First-principles data

Task: estimate the DFT (r2SCAN) result for an interstitial phosphorus atom (P(i)) in niobium trialuminide in I4/mmm, #139 (phosphorus in its most stable position, adjacent to 5 Al and 3 Nb, with off-site displacement of host Al).
Answer: Bader charge of P -2.62 e and Bader volume of P 22.4 Å³

Q: What does DFT (r2SCAN) give for a cadmium-on-gallium substitution adjacent to a silicon-on-gallium substitution (Cd(Ga)–Si(Ga)) in zinc-blende gallium phosphide in F-43m, #216 (charge 0, atom: P with 1 Si at 2.24 Å, 2 Ga at 2.37 Å and 1 Cd at 2.53 Å, 2.2 Å from the defect)?
A: The Bader charge of P (ground state) is -1.08 e and the change in the Bader charge of P (from the perfect crystal) is -0.28 e.